Computed values

We ran r²SCAN on CsCuTe (No. 63) and found that its magnetic moment is 0.00 μB/atom.
When Ca2RuH4 (No. 136) is calculated with r2SCANh, the magnetic moment is 0.00 μB/atom.